First-principles data

Formula & Symmetry & System & Functional & Remark & Result \\
\hline
HfTiSe$_4$ & P$\bar{1}$ & - & optB88-vdW & - & density of states N(E) averaged over approximately E$_F$ ± 0.4 eV 0.258 states/eV per atom \\
RhSn2 & Cmce & +2% biaxial strain in the (010) plane, other dimensions held & SCAN & - & density of states N(E) averaged over approximately E$_F$ ± 0.4 eV 0.359 states/eV per atom \\
Mg$_3$LuTi$_2$N$_3$O$_3$ & C2/m & - & r2SCAN+D3(BJ) & - & density of states N(E) averaged over approximately E$_F$ ± 0.4 eV 0.290 states/eV per atom \\
Ta4V6SnSi & P-3m1 & - & DFT (PBEsol) & - & density of states N(E) averaged over approximately E$_F$ ± 0.4 eV 1.021 states/eV per atom \\
Ga$_6$AlAsSb$_6$ & R3m & under an applied pressure of 4 GPa & rSCAN & - & density of states N(E) averaged over approximately E$_F$ ± 0.4 eV 0.039 states/eV per atom \\
V$_3$WSi$_2$C$_6$ & P3m1 & P3m1-type order, 17% pairs of dissimilar atoms & r2SCAN meta-GGA & doubtful: the average over energy may be far from the value at the Fermi level itself, and can even change the other way & density of states N(E) averaged over approximately E$_F$ ± 0.4 eV 0.482 states/eV per atom \\
MgIrAgIn & P4$_2$/mmc & - & DFT (PBEsol) & - & density of states N(E) averaged over approximately E$_F$ ± 0.4 eV 0.384 states/eV per atom \\
WMo$_2$O$_8$ & P$\bar{3}$m1 & +2% biaxial strain parallel to (001) & rev-vdW-DF2 & - & density of states N(E) averaged over approximately E$_F$ ± 0.4 eV 0.309 states/eV per atom; E$_{strain}$ 5.507 meV/atom; average in-plane normal stress (+ tensile, − compressive) 2.773 GPa \\
AgRu2Al3In & Amm2 & +3.6% biaxial strain in the (001) plane & r2SCAN+SOC & - & density of states N(E) averaged over approximately E$_F$ ± 0.4 eV 0.399 states/eV per atom \\
Ba$_3$ScSn$_2$O$_9$ & P$\bar{3}$m1 & - & r2SCAN meta-GGA & - & density of states N(E) averaged over approximately E$_F$ ± 0.4 eV 0.614 states/eV per atom \\
Cu$_3$AgO$_4$ & Cmmm & - & DFT (PBEsol) & - & density of states N(E) averaged over approximately E$_F$ ± 0.4 eV 0.558 states/eV per atom; relative energy E$_{rel}$ (reference: Fmmm ordering) 24.59 meV/atom \\
ZnS2C2Se6F6 & R-3 & at 4 GPa & r2SCAN+D3(BJ) & - & density of states N(E) averaged over approximately E$_F$ ± 0.4 eV 0.081 states/eV per atom \\